Computed values

tetragonal Sr3Ti2ZrO9 [P4/mmm, no. 123] by DFT (PBE) → hole eff. mass (directional harmonic avg.) 1.458 m₀
PbAs2Nb2O9 [I4/mmm] by DFT-LDA → hole eff. mass (directional harmonic avg.) 1.932 m₀
tetragonal CsRb3F2Br2 [I4/mmm, no. 139] by DFT-LDA (remark: doubtful) → hole eff. mass (directional harmonic avg.) 2.671 m₀
hexagonal In2GaAlO6 [P-6m2, no. 187] by DFT-LDA → hole eff. mass (directional harmonic avg.) 1.823 m₀
monoclinic KFeCr2O8 [C2/m, no. 12], +2% biaxial strain in the (001) plane, other dimensions held by DFT (PBE) → hole eff. mass (directional harmonic avg.) 3.077 m₀, largest local magnetic moment (spin contribution) 3.896 μ_B, strain energy Es 3.116 meV atom⁻¹, mean in-plane stress (negative in compression) 1.815 GPa
α-silicon nitride, +2.4% uniaxial strain along [0001] by DFT-LDA → hole eff. mass (directional harmonic avg.) 1.512 m₀
orthorhombic BaSrTi2O6 (BST50) [Pmm2, no. 25], +1.5% uniaxial strain along [100] by DFT (PBEsol) (remark: doubtful) → hole eff. mass (directional harmonic avg.) 1.138 m₀
BaSrHfTiO6 [Pmmm] by PBE+U (remark: doubtful) → hole eff. mass (directional harmonic avg.) 1.243 m₀
orthorhombic LiLa4AuO8 [Cmmm, no. 65] by DFT (PBE) → hole eff. mass (directional harmonic avg.) 4.063 m₀
anhydrite (calcium sulphate), -0.5% biaxial strain in the (100) plane by DFT (PBEsol) (remark: doubtful) → hole eff. mass (directional harmonic avg.) 3.606 m₀
cubic perovskite lanthanum aluminum oxide, +1.6% biaxial strain in the (001) plane by DFT (PBE) (remark: doubtful) → hole eff. mass (directional harmonic avg.) 0.931 m₀
orthorhombic Ba2ZrTiO6 [Pmm2, no. 25], +2.25% shear strain between [001] and [100] by DFT (PBE) (remark: doubtful: the cells may differ in a second way, such as a distortion that only some of them made, so their differences needn't come from the stated change) → hole eff. mass (directional harmonic avg.) 1.311 m₀, strain energy Es -4.320 meV atom⁻¹, shear component of the stress tensor 1.350 GPa
orthorhombic TaSbO5 [Cmmm, no. 65] by DFT (PBEsol) (remark: doubtful) → hole eff. mass (directional harmonic avg.) 1.396 m₀
CaAl2TiO6 [R32] by r2SCAN meta-GGA (remark: doubtful) → hole eff. mass (directional harmonic avg.) 1.039 m₀
LaYSc2O6 [Pm], at 3 GPa by WC → hole eff. mass (directional harmonic avg.) 2.202 m₀
rhombohedral ZnSnO3 (zinc metastannate) [R32, no. 155] by DFT (PBEsol) → hole eff. mass (directional harmonic avg.) 1.654 m₀